When the GeF₃-NH₂ + HCl reaction in water (Ge–N cleavage, cluster model of an oxidized Ge nitride surface) (associative reaction path, 1 M etchant as a preformed complex, 3 added explicit waters) is calculated with ωB97M-V/C-PCM//B3LYP-D4 (remark: this method missed its lab check), the relative Gibbs energy of the pre-reactive complex (25 °C, separated reactants as zero) is 34.3 kJ mol⁻¹, the free energy of intermediate 1 (adduct) at 25 °C with respect to the separated reactants is -14.9 kJ mol⁻¹, the ΔG of the second intermediate vs. separated reactants (adduct, 25 °C) is -49.0 kJ mol⁻¹, the Gibbs energy ΔG of transition state 3 (germanium–oxygen bond formation) at 25 °C with respect to the reactants at infinite separation is -49.1 kJ mol⁻¹, the ΔG(INT3, adduct) vs. separated reactants at 25 °C is -95.8 kJ mol⁻¹ and the Gibbs free energy of TS4 relative to the separated reactants (Ge-N cleavage, 3 H transfers) at 25 °C is -5.6 kJ mol⁻¹. When the reaction MoO2(acac)2* → MoO2(acac)* + acac* on Mo(110) precovered with 4.6 H per nm² (1.75 nm² cell, acac: acetylacetonate) is calculated with harmonic transition-state theory on RPBE//rev-vdW-DF2 (remark: the barrier may be too high, as the path starts above the reactants' lowest state; only an estimate, as no saddle converged; may be too fast, as any rise to the separated fragments isn't counted; further bonds break past the saddle), the decadic logarithm of the reactive sticking coefficient at 300 °C in the absence of blocking by the layer is 0.0. When the reaction Si-C + H2 → Si-H + H-C of one molecule with one Si-C bond in hydrogenated a-SiCN containing 21 atom % H (Si₄₆N₃₂C₂₆H₂₈ supercell) (one Si–C site (2.09 Å) chosen for a low transition state, Si attacked and bonded to 2 N and 2 C, C leaving and bonded to 1 H and 3 Si at 101°, 111° and 129° to the bond, in the bare network before the molecule arrives) is calculated with r2SCAN+rVV10 (remark: the glass is a bond-switching model), the net charge on the attacked Si by Bader partitioning is 2.79 e and the partial charge (Bader) on the leaving C is -1.84 e. We ran r2SCAN on HSE06 geometries on Si on C's site next to Ti on Si's site in 4H-SiC (space group P63mc) (4H polytype, charge +3, spin 1/2, on the quasi-cubic site of C and the quasi-cubic site of Si, about Cs symmetry, nucleus: C with 4 Si at 1.88 to 1.91 Å, 3.21 Å from the atom with the most spin, mean of 2 alike) (remark: the ground state is unsure; in a test radical the isotropic part was over 25% off the all-electron value) and found that its carbon-13 contact hyperfine coupling is 39.3 MHz and its ¹³C anisotropic hyperfine parameter b (A∥ = a + 2b) is 5.79 MHz. When GaN in the NaCl (B1) structure containing 4.17% chromium on the metal sites (no applied stress, one SQS realization with cell contents Ga₄₆Cr₂N₄₈) is calculated with r2SCAN+rVV10, the average Bader charge of Ga is 1.76 e, the average Bader charge of Cr is 1.63 e and the average Bader charge of N is -1.76 e. When the reaction SiCH3* → CH3* + Si* on Ni-terminated δ-Ni2Si(100) (axes b < a < c) precovered with 2.9 PF3 per nm² (1.05 nm² cell) is calculated with rev-vdW-DF2 (remark: not checked against measurements), the ΔE_r (each adsorbed species calculated separately) is 0.37 eV. When EtOH adsorbed on bare WC(0001), ending in W (coverage 1.14 per nm², intact) is calculated with rev-vdW-DF2 (remark: the same calculation in r2SCAN+rVV10 missed its lab check), the E_ads (negative for stable adsorption) is -0.96 eV. We ran r2SCAN on vacancy-mediated Cr diffusion in Nb₄N₃ (space group I4/mmm) (replacing niobium, with a niobium-site vacancy as its partner) (remark: this method missed its lab check) and found that its Q at fixed vacancy concentration is 3.31 eV. We ran r2SCAN on N_O–Si_Hf in HfZrO₄ (HZO) (space group Pc) (polar orthorhombic phase, Hf and Zr in alternate (001) planes, charge +2, at a 4-fold site of O, C1 symmetry, atom: the defect's N, with 1 O, 1 Si and 1 Zr as neighbours) and found that its largest principal self-force constant with all other atoms frozen is 31.6 eV/Å², its middle eigenvalue of the on-site force-constant matrix with all other atoms held fixed is 23.0 eV/Å² and its self-force constant along the softest principal axis with the rest of the lattice frozen is 6.68 eV/Å². We ran transition-state theory with Eckart tunneling on r2SCAN-D4//ωB97X-D3(BJ) on the gas-phase reaction Si(CH₃)₂(N(CH₃)₂)(OH) + H₂O → Si(CH₃)(N(CH₃)₂)(OH)₂ + CH₄ (remark: the same calculation in ωB97M-V missed its lab check on rates) and found that its log10 of the high-pressure-limit rate constant (cm³ molecule⁻¹ s⁻¹) at 100 °C is -36.7, its log10 of the high-pressure-limit rate constant (cm³ molecule⁻¹ s⁻¹) at 200 °C is -32.2, its log10 of the high-pressure-limit rate constant (cm³ molecule⁻¹ s⁻¹) at 300 °C is -29.1 and its log10 of the high-pressure-limit rate constant (cm³ molecule⁻¹ s⁻¹) at 400 °C is -27.0. When an Al atom (in AlCl2; bonded to 2 Cl, and to 2 N and Ga of the surface) of reacted AlCl3 (split into AlCl2 (on Ga and N) and Cl (on Ga)) on bare GaN(10-10) (coverage 1.01 per nm²) is calculated with PBEsol ΔSCF on r2SCAN+rVV10 geometries (remark: not checked against measurements; other products may be lower), the Al 2p3/2 CLS relative to Al coordinated to 3 Cl in an isolated AlCl₃ molecule is -2.84 eV. When the polar Pca2₁ phase of Hf₀.₅Zr₀.₅O₂ with 12.5 cat.% Ti (ε_xx = ε_yy = +2% referred to the polar phase's (001) plane, this phase's own lowest-energy orientation, one SQS realization, Hf₁₄Zr₁₄Ti₄O₆₄) is calculated with r2SCAN (remark: not checked against measurements), the shortest axis of the pseudocubic unit cell is 4.978 angstrom, the intermediate pseudocubic lattice parameter is 5.109 angstrom and the longest cell edge in the pseudocubic setting is 5.371 angstrom. We ran r2SCAN on hydrogen interstitial (H_i) in amorphous In-W oxide with In:W = 5:1 (sample mean) (remark: a learned potential made the glass; not checked against measurements; the RPA puts such levels lower in energy; single trapped electrons weren't searched, and may be lower in hybrids) and found that its charge transition level ε(+1/-1) below the CBM using the lowest-energy site of each charge state (-1 state restricted to the hydride) is -0.81 eV and its energy separation E_C − E_T for the +1/-1 transition between the lowest-energy sites of the two charge states is -0.40 eV. When a single Ni adatom on Cu(100) under 1.5% of biaxial compression is calculated with r2SCAN+rVV10, the shortest interatomic distance to Cu at the top of the lowest hopping barrier is 2.28 angstrom, the elevation above the unadsorbed surface's outermost atom at the activated state of the easiest hop is 1.82 angstrom, the Bader charge at the saddle point for the most favorable hop is 0.07 e and the adatom local spin magnetic moment, magnitude, by Hirshfeld analysis at the saddle of the minimum-barrier hop is 1.11 Bohr magnetons. When an O atom (bonded to 2 Ga and 1 Zn at 1.86 to 2.09 Å) in amorphous Ga-Zn-O with Ga:Zn = 5:1 (pristine structure from quench run 6) is calculated with LAK on r2SCAN geometries (remark: such values missed their lab check; a learned potential made the glass), the ¹⁷O QCC (C_Q) is 5.31 MHz. We ran r2SCAN+rVV10 on single-layer α-In₂Se₃-structured AlInS₃ with atomic planes S/Al/S/In/S from the bottom up (polar phase with the 4-coordinated metal on the bottom, coherent switching at fixed cell from the state with the 4-fold metal below and 6-fold above, s: path length over all atoms) (remark: not checked against measurements) and found that its electrostatic potential step ΔV at path length s = 4.45 Å (upper minus lower vacuum) is 1.78 V.